We ran ωB97M-V//r2SCAN+rVV10 on the reaction O-H* + O-SbCl2* → (O)2SbCl* + HCl (later ligand exchange; following O-H* + SbCl3 → O-SbCl2* + HCl; the grafted Sb is bonded to one O of the surface) on amorphous SiO$_{2}$ with 4.1 OH/nm² (1.45 nm² slab cell) (remark: r2SCAN+rVV10 missed its lab check on barriers; one patch of a glass that a learned potential made) and found that its forward barrier, highest climb from a minimum to a saddle point is 0.93 eV and its backward barrier, largest climb from a minimum to a saddle is 0.61 eV. When the etch step (*Ge)GeBr3 + HCl(g) → *GeH + GeBr3Cl(g) (HCl breaking the last Ge-Ge back bond) on H-covered Ge(111) with one adatom bound to each topmost Ge (periodic slab with a lateral area of 1.25 nm²) is calculated with RPBE//r2SCAN+rVV10 (remark: r2SCAN+rVV10 missed its lab check on barriers; a barrierless path may exist), the ΔE‡ relative to the adsorbed reactants is 2.25 eV, the relative TS energy (separated reactants = 0) is 2.31 eV, the E(TS) − E(adsorbed products) is 2.29 eV and the overall barrier height (greatest energy of any state above any preceding one, desorption steps included) is 2.31 eV. We ran rev-vdW-DF2//r2SCAN+rVV10 on the reaction N-H* + Ti(NMe2)4 → N-Ti(NMe2)3* + HNMe2 (first ligand exchange) on Si(100)-(2×1):NH$_{2}$,H (1 NH$_{2}$ + 1 H per dimer, all NH$_{2}$ on one side of the row) (periodic cell with a 1.18 nm² cross section) (remark: r2SCAN+rVV10 missed its lab check on barriers) and found that its barrier height ΔE‡ referenced to the adsorbed reactant state is 0.60 eV, its relative energy of the TS (separated reactants = 0) is -0.06 eV, its E(TS) − E(adsorbed products) is 0.48 eV and its overall kinetic barrier (largest E$_{later}$ − E$_{earlier}$ over all pairs of states, counting desorption) is 0.60 eV.